Calculated properties

[HSE06 without dispersion (on r2SCAN+D4's structures)] triclinic NbS₃, scheme: MBD-FI, parts: layers: exfoliation energy (HSE06, no vdW correction) = -2.4 meV/Å^2
[HSE06 without dispersion (on r2SCAN+D4's structures)] AsPO₄ (Pnma), scheme: MBD-FI, parts: layers: exfoliation energy (HSE06, no vdW correction) = 28.4 meV/Å^2
[HSE06 without dispersion (on r2SCAN+rVV10's structures)] ZnSb₂F₈ (C2/m), scheme: MBD-FI, parts: layers: exfoliation energy (HSE06, no vdW correction) = 4.4 meV/Å^2
[HSE06 without dispersion (on r2SCAN+rVV10's structures)] InSiS₃ (P-31m), scheme: MBD-FI, parts: layers: exfoliation energy (HSE06, no vdW correction) = -2.6 meV/Å^2
[HSE06 without dispersion (on r2SCAN+D4's structures)] Bi₂OSe₂ (P4/nmm), scheme: MBD-FI, parts: layers: exfoliation energy (HSE06, no vdW correction) = 10.0 meV/Å^2
[HSE06 without dispersion (on r2SCAN+D4's structures)] Zr(HPO₃)₂ (P-3m1), scheme: MBD-FI, parts: layers: exfoliation energy (HSE06, no vdW correction) = -4.1 meV/Å^2
[HSE06 without dispersion (on r2SCAN+rVV10's structures)] SbPO4 (P21/m), scheme: MBD-FI, parts: layers: exfoliation energy (HSE06, no vdW correction) = 7.1 meV/Å^2
[HSE06 without dispersion (on r2SCAN+rVV10's structures)] PbIF (P4/nmm), scheme: MBD-FI, parts: layers: exfoliation energy (HSE06, no vdW correction) = -1.6 meV/Å^2
[HSE06 without dispersion (on r2SCAN+D4's structures)] 1T''-NbTe₂, scheme: MBD-FI, parts: layers: exfoliation energy (HSE06, no vdW correction) = 6.3 meV/Å^2
[HSE06 without dispersion (on r2SCAN+D4's structures)] 1T-HfTe2 (P-3m1), scheme: MBD-FI, parts: layers: exfoliation energy (HSE06, no vdW correction) = 1.0 meV/Å^2
[HSE06 without dispersion (on r2SCAN+D4's structures)] Bi₄As₂Se₃ (P-3m1), scheme: MBD-FI, parts: layers: exfoliation energy (HSE06, no vdW correction) = -0.7 meV/Å^2
[HSE06 without dispersion (on r2SCAN+D4's structures)] GaGeSe (R-3m), scheme: MBD-FI, parts: layers: exfoliation energy (HSE06, no vdW correction) = -1.0 meV/Å^2
[HSE06 without dispersion (on r2SCAN+rVV10's structures)] SnPO₃F (P2₁/c), scheme: MBD-FI, parts: layers: exfoliation energy (HSE06, no vdW correction) = 0.3 meV/Å^2